{"compound": "Cd1 Ge2 I6", "space_group": "#164", "method": "DFT (LDA)", "electron band mass [m₀]": 0.54}